BaHgGe (space group P63/mmc) by HSE (remark: doubtful: it includes the strain energy of another functional's geometry) => ΔEf -0.58 eV per atom
orthorhombic PbSi2Ge3 (space group C222_1) by GGA-PBEsol => ΔEf 0.14 eV per atom
monoclinic Ga3Al2N4Sb (space group Cm), biaxially strained by +3% in the (001) plane by r²SCAN => DOS within ~0.2 eV of EF 0.168 states/eV per atom
ZnTe (space group P42/mnm), +4.5% shear strain between [110] and [001] by Stillinger-Weber (force field) => energy relative to the unstrained structure 4.005 meV/atom, τ 0.906 GPa